Calculated properties

Q: What does r²SCAN give for Si3Ge (P-4m2) with Tl on 2.08% of the Si sites (7.5×10²⁰ cm⁻³) (ordered alloy, periodic array of neutral dopants, site beside 2 Si and 2 Ge, at the undoped r2SCAN lattice, site symmetry mm2) (remark: not checked against measurements; another form is close in energy, and other methods may prefer it)?
A: The c-axis lattice strain upon cell relaxation is 0.452 %, the eigenstrain perpendicular to the c axis is 0.257 %, the dopant lattice expansion coefficient β = (Δa/a)/N is 4.28 Å^3 and the calculated energy gap change attributable purely to doping-induced lattice strain is 0.012 eV.

Task: estimate the r²SCAN result for the R3m phase of InGaZnO₄ with boron impurities occupying 6.25% of the indium lattice sites (7.7×10²⁰ per cm³) (crystal with Ga and Zn in separate layers, periodic array of neutral dopants, at the undoped r2SCAN lattice, site symmetry 3m) (remark: not checked against measurements; another form is close in energy, and other methods may prefer it).
Answer: c-axis lattice strain upon cell relaxation 0.262 %, eigenstrain perpendicular to the c axis -0.316 %, dopant lattice expansion coefficient β = (Δa/a)/N -1.61 Å^3 and calculated energy gap change attributable purely to doping-induced lattice strain 0.005 eV

Task: estimate the r²SCAN result for hexagonal GaN (P63mc) in which F substitutes for 1.39% of the N (dopant concentration 6.1×10²⁰ cm⁻³) (periodic array of neutral dopants, at the undoped r2SCAN lattice, site symmetry m) (remark: not checked against measurements; another form is close in energy, and other methods may prefer it).
Answer: c-axis lattice strain upon cell relaxation 0.271 %, eigenstrain perpendicular to the c axis 0.046 %, dopant lattice expansion coefficient β = (Δa/a)/N 1.98 Å^3 and calculated energy gap change attributable purely to doping-induced lattice strain -0.032 eV

Q: What does r²SCAN give for Si₃Ge (P-4m2) doped with oxygen to 7.5×10²⁰ cm⁻³ (2.08% of the silicon sites) (ordered alloy, periodic array of neutral dopants, site beside 2 Si and 2 Ge, at the undoped r2SCAN lattice, site symmetry mm2) (remark: not checked against measurements)?
A: The c-axis lattice strain upon cell relaxation is 0.807 %, the eigenstrain perpendicular to the c axis is -0.809 %, the dopant lattice expansion coefficient β = (Δa/a)/N is -3.59 Å^3 and the calculated energy gap change attributable purely to doping-induced lattice strain is -0.100 eV.